DFT results

| Formula | Space group | System | Method | Remark | Activation energy of diffusion at a fixed vacancy concentration [eV] |
|---|---|---|---|---|---|
| Ta2AlC | P63/mmc | Mo migration by the vacancy mechanism, on Al's site, paired with a vacancy of Al | r2SCAN | this method missed its lab check | 1.44 |
| HfB2 | P6/mmm | vacancy-mediated Na diffusion, substituting for Hf, as a complex with a vacant Hf site | RPBE on r²SCAN geometries | the same calculation in r2SCAN missed its lab check; may not be converged with the cell's size | 5.75 |
| AlOs | Pm-3m | vacancy-mediated Li diffusion, substituting for Al, as a complex with a vacant Al site | PBEsol on r²SCAN geometries | the same calculation in r2SCAN missed its lab check; a lower, disordered structure isn't counted; a lower path may be missing | 2.99 |
| AlRh | Pm-3m | vacancy-mediated Cr diffusion, substituting for Al, as a complex with a vacant Al site | r2SCAN | this method missed its lab check | 3.01 |
| VN | P-6m2 | Bi migration by the vacancy mechanism, on N's site, paired with a vacancy of N | PBEsol on r²SCAN geometries | the same calculation in r2SCAN missed its lab check; a structure wasn't relaxed in its final electronic state; an upper bound | 3.41 |
| NbSi2 | P6222 | K migration by the vacancy mechanism, on Si's site, paired with a vacancy of Si | r2SCAN | this method missed its lab check | 0.09 |
| TiN | Fm-3m | vacancy-mediated Cd diffusion, substituting for Ti, as a complex with a vacant Ti site | PBEsol on r²SCAN geometries | the same calculation in r2SCAN missed its lab check | 3.64 |
| Ti5Si3 | P63/mcm | vacancy-mediated Cd diffusion, substituting for Ti, as a complex with a vacant Ti site | PBEsol on r²SCAN geometries | the same calculation in r2SCAN missed its lab check; an upper bound | 2.48 |
| MoSi2 | I4/mmm | vacancy-mediated Rh diffusion, starting from Rh_Si + V_Si, lowest-energy pair with Rh moved to the Mo site | optB86b-vdW on r²SCAN geometries | the same calculation in r2SCAN missed its lab check; may not be converged with the cell's size; an upper bound | 0.33 |
| Al3Sc | Pm-3m | Y migration by the vacancy mechanism, starting from Y on Al's site and a vacancy of Al, whose lowest pair has Y moved to Sc's site | r2SCAN | this method missed its lab check | 0.98 |
| PtAl2 | Fm-3m | Be migration by the vacancy mechanism, on Al's site, paired with a vacancy of Al | RPBE on r²SCAN geometries | the same calculation in r2SCAN missed its lab check | 0.81 |
| ZrB2 | P6/mmm | vacancy-mediated Bi diffusion, substituting for Zr, as a complex with a vacant Zr site | PBEsol on r²SCAN geometries | the same calculation in r2SCAN missed its lab check; may not be converged with the cell's size; an upper bound | 4.98 |
| TiRu | Pm-3m | vacancy-mediated Mg diffusion, substituting for Ru, as a complex with a vacant Ru site | PBEsol on r²SCAN geometries | the same calculation in r2SCAN missed its lab check; an upper bound | 4.09 |
| HfC | Fm-3m | vacancy-mediated Pd diffusion, substituting for Hf, as a complex with a vacant Hf site | RPBE on r²SCAN geometries | the same calculation in r2SCAN missed its lab check; a lower path may be missing | 3.21 |
| TaN | P-62m | vacancy-mediated Y diffusion, substituting for Ta, as a complex with a vacant Ta site | r2SCAN | this method missed its lab check; may not be converged with the cell's size | 3.95 |
| Ni3Si | Pm-3m | vacancy-mediated Ir diffusion, substituting for Ni, as a complex with a vacant Ni site | PBEsol on r²SCAN geometries | the same calculation in r2SCAN missed its lab check | 1.21 |
| IrO2 | P42/mnm | La migration by the vacancy mechanism, on Ir's site, paired with a vacancy of Ir | PBEsol on r²SCAN geometries | the same calculation in r2SCAN missed its lab check; a structure wasn't relaxed in its final electronic state | 3.47 |
| NbC | Fm-3m | vacancy-mediated Ni diffusion, substituting for Nb, as a complex with a vacant Nb site | optB86b-vdW on r²SCAN geometries | the same calculation in r2SCAN missed its lab check; a lower path may be missing | 3.76 |
| RuSi | Pm-3m | vacancy-mediated Co diffusion, substituting for Ru, as a complex with a vacant Ru site | optB86b-vdW on r²SCAN geometries | the same calculation in r2SCAN missed its lab check; an upper bound | 3.39 |
| TiB2 | P6/mmm | Au migration by the vacancy mechanism, on Ti's site, paired with a vacancy of Ti | PBEsol on r²SCAN geometries | the same calculation in r2SCAN missed its lab check; may not be converged with the cell's size; an upper bound | 4.87 |
| Mo3Si | Pm-3n | vacancy-mediated Na diffusion, substituting for Mo, as a complex with a vacant Mo site | RPBE on r²SCAN geometries | the same calculation in r2SCAN missed its lab check | 2.26 |
| ZrC | Fm-3m | vacancy-mediated Sn diffusion, substituting for C, as a complex with a vacant C site | PBEsol on r²SCAN geometries | the same calculation in r2SCAN missed its lab check | 2.88 |
| ScAl | Pm-3m | Au migration by the vacancy mechanism, on Al's site, paired with a vacancy of Al | RPBE on r²SCAN geometries | the same calculation in r2SCAN missed its lab check; the whole cell distorts, so it may depend on the cell's size; an upper bound | 2.27 |
| RhSi | Pnma | Ni migration by the vacancy mechanism, on Rh's site, paired with a vacancy of Rh, axes b < a < c | PBEsol on r²SCAN geometries | the same calculation in r2SCAN missed its lab check | 2.59 |
| RuAl | Pm-3m | Cd migration by the vacancy mechanism, on Al's site, paired with a vacancy of Al | optB86b-vdW on r²SCAN geometries | the same calculation in r2SCAN missed its lab check; a structure wasn't relaxed in its final electronic state; an upper bound; the vacancy wasn't relaxed in its final electronic state | 2.82 |
| HfN | Fm-3m | vacancy-mediated Ga diffusion, substituting for N, as a complex with a vacant N site | r2SCAN | this method missed its lab check | 3.22 |
| TiC | Fm-3m | Rh migration by the vacancy mechanism, on C's site, paired with a vacancy of C | r2SCAN | this method missed its lab check | 2.16 |
| TaSi2 | P6222 | vacancy-mediated Cd diffusion, substituting for Si, as a complex with a vacant Si site | optB86b-vdW on r²SCAN geometries | the same calculation in r2SCAN missed its lab check | 0.80 |
| NiSi2 | Fm-3m | vacancy-mediated Cr diffusion, substituting for Ni, as a complex with a vacant Ni site | optB86b-vdW on r²SCAN geometries | the same calculation in r2SCAN missed its lab check | 3.37 |
| Ta2C | P-3m1 | vacancy-mediated Bi diffusion, substituting for Ta, as a complex with a vacant Ta site | r2SCAN | this method missed its lab check | 2.74 |
| NbN | P-6m2 | Sn migration by the vacancy mechanism, on Nb's site, paired with a vacancy of Nb | RPBE on r²SCAN geometries | the same calculation in r2SCAN missed its lab check | 2.70 |
| V2AlC | P63/mmc | Zr migration by the vacancy mechanism, on Al's site, paired with a vacancy of Al | PBEsol on r²SCAN geometries | the same calculation in r2SCAN missed its lab check; an upper bound | 0.81 |